First-principles data

At the r²SCAN ΔSCF on r²SCAN+rVV10 geometries level, a surface Hf atom (bonded to 6 O and H; 1.6 Å below the adsorbate-free surface's top heavy atom) beside the adsorbed product of the step O-SiH2(NEt2)* + H2O → O-SiH2(OH)* + HNEt2 (earlier: SiH2(NEt2)2 binds at O-H and loses NEt2 as HNEt2) on OH-terminated m-HfO2(-111) (terminal OH: 2.3 nm⁻², bridging OH: 2.3 nm⁻²) (surface coverage 0.76 nm⁻²) (remark: its lab check passed, but had no case like this; its calibration, in a metal, may not carry over; the product may have lower forms; less sure for a transition metal in a compound) shows a Hf 4f7/2 binding energy (referenced to the vacuum level of the adsorbate-free surface, calibrated to one measured line) of 21.35 eV.